Computed values

Task: estimate the PBEsol + transition-state theory with r²SCAN vibrations result for substitutional Ni on the Si sublattice paired with a single Si vacancy in Ni2Si in Pnma (remark: the same calculation in r2SCAN missed its lab check on diffusion in compounds; a lower path may exist).
Answer: log10(D_defect,a / cm² s⁻¹) at 300 °C -20.7

Task: estimate the RPBE + transition-state theory with r²SCAN vibrations result for V_Si on Si-terminated R-3m CaSi2(0001) (ideal bulk truncation, energetically most favorable termination) (remark: the same calculation in r2SCAN missed its lab check on pure metals' adatoms; this ideal face wouldn't be stable in equilibrium).
Answer: common logarithm of the diffusion coefficient of the individual defect in cm²/s at 300 °C -4.1, common logarithm of the surface mass-transport product δD (cm³/s) in stoichiometric material at 100 °C -26.7, common logarithm of the surface mass-transport product δD (cm³/s) in stoichiometric material at 300 °C -20.2 and common logarithm of the surface mass-transport product δD (cm³/s) in stoichiometric material at 400 °C -18.3

Q: What does RPBE + transition-state theory with r²SCAN vibrations give for an adatom of aluminum on Al3Li(110) (AuCu3 structure type) with both Al and Li in the top layer (terminating atoms displaced, lowest energy found at the periodicity of the truncated bulk) (remark: the same calculation in r2SCAN missed its lab check on pure metals' adatoms; its lowest form is Al on Li's site plus Li adatom; this form of the face wouldn't be stable in equilibrium)?
A: The log10 of the single-defect diffusivity in the [001] direction in cm² s⁻¹ at 300 °C is -4.2, the lg(δD) for surface mass transport parallel to [001], δD in cm³/s, T = 100 °C, stoichiometric crystal is -17.4, the lg(δD) for surface mass transport parallel to [001], δD in cm³/s, T = 300 °C, stoichiometric crystal is -14.8 and the lg(δD) for surface mass transport parallel to [001], δD in cm³/s, T = 400 °C, stoichiometric crystal is -14.1.

Q: What does r²SCAN + transition-state theory with r²SCAN vibrations give for Al on Hf's site paired with one Hf vacancy in HfAl in Cmcm (remark: this method missed its lab check on diffusion in compounds; its lowest form is Al vacancy plus 2 × Al on Hf's site; a lower path may exist)?
A: The log10 Dd ∥ c (defect diffusivity in cm²/s, T = 300 °C) is -19.3.

Q: What does r²SCAN + transition-state theory with r²SCAN vibrations give for paired Zr and Si vacancies in ZrSi in Cmcm (remark: this method missed its lab check on diffusion in compounds; a lower path may exist)?
A: The lg D of the migrating defect in the [010] direction (b axis), D in cm² s⁻¹, 300 °C is -25.6.

Task: estimate the PBEsol + transition-state theory with r²SCAN vibrations result for the Si adatom on Si-terminated C40 NbSi2(10-11) (top atoms shifted to the lowest form found in the cut's own cell) (remark: the same calculation in r2SCAN missed its lab check on pure metals' adatoms; this form of the face wouldn't be stable in equilibrium).
Answer: log10 of the single-defect diffusivity in the [010] direction in cm² s⁻¹ at 300 °C -4.9

Task: estimate the r²SCAN + transition-state theory with r²SCAN vibrations result for an adsorbed Ta atom on Si-terminated Ta2Si(211) (CuAl2 type) (bulk-truncated surface) (remark: this method missed its lab check on pure metals' adatoms; its lowest form is Ta on Si's site plus Si adatom; may include the magnetism of the slab's underside; another, rearranged cut of this plane is lower; this ideal face wouldn't be stable in equilibrium).
Answer: log10 of the single-defect diffusivity in the [-111] direction in cm² s⁻¹ at 300 °C -14.7, lg(δD) for surface mass transport parallel to [-111], δD in cm³/s, T = 100 °C, stoichiometric crystal -44.3, lg(δD) for surface mass transport parallel to [-111], δD in cm³/s, T = 300 °C, stoichiometric crystal -32.5 and lg(δD) for surface mass transport parallel to [-111], δD in cm³/s, T = 400 °C, stoichiometric crystal -29.3

Q: What does PBEsol + transition-state theory with r²SCAN vibrations give for Al(i) in Al3Nb in I4/mmm (D0₂₂ phase) (remark: the same calculation in r2SCAN missed its lab check on diffusion in compounds)?
A: The log10 Dd ∥ c (defect diffusivity in cm²/s, T = 300 °C) is -15.2.

Task: estimate the RPBE + transition-state theory with r²SCAN vibrations result for the Si vacancy on the Si termination of C54-phase TiSi2(111) (ideal cut, with a the shortest axis and c the longest) (remark: the same calculation in r2SCAN missed its lab check on pure metals' adatoms; another, rearranged cut of this plane is lower; the path runs obliquely to this direction).
Answer: log10 of the single-defect diffusivity in the [-110] direction in cm² s⁻¹ at 300 °C -13.0, lg(δD) for surface mass transport parallel to [-110], δD in cm³/s, T = 100 °C, stoichiometric crystal -33.8, lg(δD) for surface mass transport parallel to [-110], δD in cm³/s, T = 300 °C, stoichiometric crystal -26.0 and lg(δD) for surface mass transport parallel to [-110], δD in cm³/s, T = 400 °C, stoichiometric crystal -23.8

Task: estimate the r²SCAN + transition-state theory with r²SCAN vibrations result for interstitial Al in Ru2Al3 in I4/mmm (remark: this method missed its lab check on diffusion in compounds; a lower path may exist; uses lower magnetic states in which it wasn't relaxed).
Answer: log10 Dd ∥ c (defect diffusivity in cm²/s, T = 300 °C) -18.6

Q: What does RPBE + transition-state theory with r²SCAN vibrations give for the Sc adatom on Al-terminated L12 Al3Sc(210) (ideal bulk truncation, energetically most favorable termination) (remark: the same calculation in r2SCAN missed its lab check on pure metals' adatoms; a lower path may exist; uses lower magnetic states in which it wasn't relaxed; this ideal face wouldn't be stable in equilibrium)?
A: The lg D_defect (D in cm²/s, 300 °C, ⊥ [001]) is -18.4.

Q: What does RPBE + transition-state theory with r²SCAN vibrations give for the Ca vacancy on Ca-terminated C15 Al2Ca(100) (ideal cut, lowest-energy termination) (remark: the same calculation in r2SCAN missed its lab check on pure metals' adatoms; this ideal face wouldn't be stable in equilibrium)?
A: The log₁₀ D_defect (cm²/s, 300 °C, faster of two orthogonal surface axes) is -12.5.

Task: estimate the PBEsol + transition-state theory with r²SCAN vibrations result for V(Al) in PtAl2 in Fm-3m (remark: the same calculation in r2SCAN missed its lab check on diffusion in compounds).
Answer: lg D of the migrating defect, D in cm² s⁻¹, 300 °C -10.0

Q: What does RPBE + transition-state theory with r²SCAN vibrations give for interstitial Ta in Al3Ta in I4/mmm (D022 structure) (remark: the same calculation in r2SCAN missed its lab check on diffusion in compounds; its lowest form is Ta on Al's site plus Al interstitial)?
A: The log₁₀(Dd / cm² s⁻¹) of the defect itself at 300 °C, perpendicular to the c axis is -20.2.

Task: estimate the RPBE + transition-state theory with r²SCAN vibrations result for substitutional Os on the Al sublattice paired with a single Al vacancy in OsAl in Pm-3m (remark: the same calculation in r2SCAN missed its lab check on diffusion in compounds; its lowest form is Os vacancy plus 2 × Os on Al's site; a lower path may exist; uses lower magnetic states in which it wasn't relaxed).
Answer: lg D of the migrating defect, D in cm² s⁻¹, 300 °C -28.4

Task: estimate the r²SCAN + transition-state theory with r²SCAN vibrations result for Ti vacancy in Ti5Si3 in P63/mcm (remark: this method missed its lab check on diffusion in compounds; uses lower magnetic states in which it wasn't relaxed).
Answer: log₁₀(Dd / cm² s⁻¹) of the defect itself at 300 °C, perpendicular to the c axis -28.5

Task: estimate the r²SCAN + transition-state theory with r²SCAN vibrations result for substitutional Si on the Ca sublattice paired with a single Ca vacancy in CaSi in Cmcm (remark: this method missed its lab check on diffusion in compounds; a lower path may exist; uses lower magnetic states in which it wasn't relaxed).
Answer: lg D of the migrating defect in the [010] direction (b axis), D in cm² s⁻¹, 300 °C -10.0

Task: estimate the PBEsol + transition-state theory with r²SCAN vibrations result for a single Rh adatom on the Si-terminated (110) surface of B20-RhSi (ideal bulk truncation, energetically most favorable termination) (remark: the same calculation in r2SCAN missed its lab check on pure metals' adatoms).
Answer: log10 of the single-defect diffusivity in the [001] direction in cm² s⁻¹ at 300 °C -8.2, lg(δD) for surface mass transport parallel to [001], δD in cm³/s, T = 100 °C, stoichiometric crystal -37.0, lg(δD) for surface mass transport parallel to [001], δD in cm³/s, T = 300 °C, stoichiometric crystal -27.8 and lg(δD) for surface mass transport parallel to [001], δD in cm³/s, T = 400 °C, stoichiometric crystal -25.3

Q: What does PBEsol + transition-state theory with r²SCAN vibrations give for Ti vacancy in Al2Ti in Cmmm (with the a axis shorter than b) (remark: the same calculation in r2SCAN missed its lab check on diffusion in compounds; a lower path may exist)?
A: The log10 Dd ∥ c (defect diffusivity in cm²/s, T = 300 °C) is -27.5.

Task: estimate the r²SCAN + transition-state theory with r²SCAN vibrations result for the Ni adatom on Al/Ni-terminated D513 Ni2Al3(01-11) (ideal bulk truncation, energetically most favorable termination) (remark: this method missed its lab check on pure metals' adatoms; a lower form of the defect may exist; uses lower magnetic states in which it wasn't relaxed; this ideal face wouldn't be stable in equilibrium).
Answer: lg D_defect (D in cm²/s, 300 °C, ⊥ [100]) -16.5, log10 [δ_sD_s (cm³/s)] across [100], 100 °C, stoichiometric compound -50.3, log10 [δ_sD_s (cm³/s)] across [100], 300 °C, stoichiometric compound -35.8 and log10 [δ_sD_s (cm³/s)] across [100], 400 °C, stoichiometric compound -31.8

Task: estimate the RPBE + transition-state theory with r²SCAN vibrations result for substitutional Ir on the Al sublattice paired with a single Al vacancy in Al3Ir in P6_3/mmc (remark: the same calculation in r2SCAN missed its lab check on diffusion in compounds; a lower path may exist; a lower form of the defect may exist; the crystal distorts easily, so it may depend on the cell).
Answer: log₁₀(Dd / cm² s⁻¹) of the defect itself at 300 °C, perpendicular to the c axis -10.4

Task: estimate the r²SCAN + transition-state theory with r²SCAN vibrations result for the Si adatom on Pd-terminated Fe2P-type Pd2Si(10-11) (ideal cut, lowest-energy termination) (remark: this method missed its lab check on pure metals' adatoms; the vibrations may not be converged with the k-points; the crystal distorts easily, so it may depend on the cell; may be far off, as the crystal is nearly unstable; the path runs obliquely to this direction).
Answer: lg D_defect (D in cm²/s, 300 °C, ⊥ [010]) -7.7, log10 [δ_sD_s (cm³/s)] across [010], 100 °C, stoichiometric compound -30.2, log10 [δ_sD_s (cm³/s)] across [010], 300 °C, stoichiometric compound -23.1 and log10 [δ_sD_s (cm³/s)] across [010], 400 °C, stoichiometric compound -21.2

Q: What does RPBE + transition-state theory with r²SCAN vibrations give for the Al adatom on Al/Cu-terminated θ-CuAl2(101) (terminating atoms displaced, lowest energy found at the periodicity of the truncated bulk) (remark: the same calculation in r2SCAN missed its lab check on pure metals' adatoms; this form of the face wouldn't be stable in equilibrium; the path runs obliquely to this direction)?
A: The log10 of the single-defect diffusivity in the [-1-11] direction in cm² s⁻¹ at 300 °C is -5.8, the lg(δD) for surface mass transport parallel to [-1-11], δD in cm³/s, T = 100 °C, stoichiometric crystal is -23.2, the lg(δD) for surface mass transport parallel to [-1-11], δD in cm³/s, T = 300 °C, stoichiometric crystal is -18.0 and the lg(δD) for surface mass transport parallel to [-1-11], δD in cm³/s, T = 400 °C, stoichiometric crystal is -16.5.

Task: estimate the r²SCAN + transition-state theory with r²SCAN vibrations result for V(Si) in HfSi in Pnma (remark: this method missed its lab check on diffusion in compounds).
Answer: log10 Dd ∥ c (defect diffusivity in cm²/s, T = 300 °C) -32.3